- hcp Mg (P63/mmc), started as hcp: GGA-PBEsol D(E) averaged from about 0.2 eV below to about 0.2 eV above EF 0.427 states/eV per atom, G_Hill 20.30 GPa, E_Hill 51.68 GPa, elastic constant C11 65.49 GPa, elastic constant C12 26.44 GPa, elastic constant C13 21.76 GPa; vs experiment: shear modulus 17.7 GPa (hexagonal), Young's modulus 44.7 GPa (isotropic), C11 59.2 GPa (hexagonal, single crystal, 298 K, adiabatic), C12 25.7 GPa (hexagonal, single crystal, 298 K), C13 21.44 GPa (hcp, single crystal, 300 K, adiabatic)
- monoclinic Hf3Zr2C2N3 (Cm), +1.5% isotropic strain within the (100) plane: GGA-PBE D(E) averaged from about 0.2 eV below to about 0.2 eV above EF 0.248 states/eV per atom, E_strain 8.771 meV/atom, average of the two in-plane principal stresses (tension taken as positive) 7.612 GPa
- tetragonal TiNbSi4 (I4/mmm): GGA-PBE D(E) averaged from about 0.2 eV below to about 0.2 eV above EF 0.668 states/eV per atom
- rock-salt HfN (Fm-3m), at 6 GPa: PBEsol+SOC D(E) averaged from about 0.2 eV below to about 0.2 eV above EF 0.290 states/eV per atom, ⟨vF⟩ 11.06 10⁵ m/s
- NiFePBr, nanosheet, uniaxially strained in-plane by +1.6%, normal to a shortest lattice vector, remaining dimensions unchanged: GGA-PBEsol D(E) averaged from about 0.2 eV below to about 0.2 eV above EF 0.633 states/eV per atom, E_strain 1.770 meV/atom, uniaxial stress as force per unit width (positive for tension) 1.052 N/m
- monoclinic SnSi3C2Ge2 (Cm): LDA D(E) averaged from about 0.2 eV below to about 0.2 eV above EF 0.087 states/eV per atom
- Hf3N2 (R3m), -1.6% biaxial strain in the (10-10) plane: GGA-PBE D(E) averaged from about 0.2 eV below to about 0.2 eV above EF 0.583 states/eV per atom, E_strain 9.813 meV/atom, average of the two in-plane principal stresses (tension taken as positive) -7.115 GPa
- rhombohedral FeCo (R-3m), at the lattice parameters of IrCo: TPSS D(E) averaged from about 0.2 eV below to about 0.2 eV above EF 1.068 states/eV per atom, ⟨vF⟩ 2.838 10⁵ m/s, spin polarization near EF -71.45 %, largest single-site spin moment (m_max) 2.738 Bohr magnetons; vs experiment: unstrained FeCo (CuZn type, Pm-3m): ordered moment 3 μB (for Fe, ordered state)
- tetragonal Ge2Si (I4/mmm): GGA-PBE D(E) averaged from about 0.2 eV below to about 0.2 eV above EF 0.440 states/eV per atom, ⟨vF⟩ 11.12 10⁵ m/s, total energy with respect to the Imm2 structure 385.4 meV/atom
- rhombohedral MgRuP2 (R3m): LDA D(E) averaged from about 0.2 eV below to about 0.2 eV above EF 0.815 states/eV per atom, ⟨vF⟩ 3.609 10⁵ m/s
- tetragonal Ti4O5 (I4/m), at 12 GPa: revPBE D(E) averaged from about 0.2 eV below to about 0.2 eV above EF 0.419 states/eV per atom
- orthorhombic ordered Zr0.5Ti0.5Si2 (Amm2): revPBE D(E) averaged from about 0.2 eV below to about 0.2 eV above EF 0.239 states/eV per atom
- hexagonal TiWGe (P-62m): MS2 D(E) averaged from about 0.2 eV below to about 0.2 eV above EF 0.814 states/eV per atom
- tetragonal Sr2CuCl4I2 (I4/mmm), at 3 GPa: GGA-PBE D(E) averaged from about 0.2 eV below to about 0.2 eV above EF 0.351 states/eV per atom
- hexagonal CaCu5 (P6/mmm), at the lattice parameters of CaZn5: RPBE D(E) averaged from about 0.2 eV below to about 0.2 eV above EF 0.425 states/eV per atom
- CrTiHfN3 (Imm2), +1% biaxial strain in the (001) plane: GGA-PBEsol D(E) averaged from about 0.2 eV below to about 0.2 eV above EF 0.354 states/eV per atom, spin polarization near EF -19.25 %, largest single-site spin moment (m_max) 1.983 Bohr magnetons, E_strain 2.911 meV/atom, average of the two in-plane principal stresses (tension taken as positive) 5.042 GPa